formula & space group & method & lattice constant a [Å] & lattice constant b [Å] & lattice constant c [Å] & density [g/cm³] & mean distance to the nearest neighbour [Å] \\
\hline
ZnCd2MgO4 & Pmm2 & r²SCAN+D3(BJ) & 3.720 & 4.555 & 6.393 & 5.802 & 2.136 \\